{"compound": "ordered Hf0.5Zr0.5O2", "space_group": "Pc, monoclinic", "system": "V_O-Si_Hf, polar orthorhombic phase, Hf and Zr in alternate (001) planes, charge -1, spin 1/2, on the O site with 2 Hf and 1 Zr at a mean 2.11 Å, about C1 symmetry, nucleus: Zr with 7 O at 2.09 to 2.29 Å, 3.12 Å from the atom with the most spin", "method": "PBEsol on HSE06 geometries", "remark": "the isotropic part lacks core polarization", "Zr-91 spin-dipolar hyperfine constant A_dip (A∥ = A_iso + 2A_dip) [MHz]": -4.83}
{"compound": "monoclinic zirconia", "space_group": "P21/c, monoclinic", "system": "Sr_Zr-Nb_Zr, charge 0, spin 1/2, about C1 symmetry, nucleus: Zr with 7 O at 2.03 to 2.25 Å, 3.12 Å from the atom with the most spin", "method": "PBEsol on HSE06 geometries", "remark": "this charge is never the stable one; the isotropic part lacks core polarization", "Zr-91 spin-dipolar hyperfine constant A_dip (A∥ = A_iso + 2A_dip) [MHz]": 0.15}